{"compound": "α-cristobalite SiO2(101) with 4.9 single silanols per nm²", "system": "reaction B-O-H* + AlMe3 → B-O-AlMe2* + CH4 (next cycle's ligand exchange; following O-H* + BCl3 → O-BCl2* + HCl and then O-BCl2* + H2O → O-BCl(OH)* + HCl and then O-BCl(OH)* + H2O → O-B(OH)2* + HCl; the grafted B is bonded to one O of the surface), 1.63 nm² cell", "method": "transition-state theory on HSE06-D3(BJ)//r2SCAN+rVV10", "remark": "r2SCAN+rVV10 missed its lab check on barriers", "common logarithm of the rate coefficient in s⁻¹ for reaction from the adsorbed state at T = 400 °C": 8.6}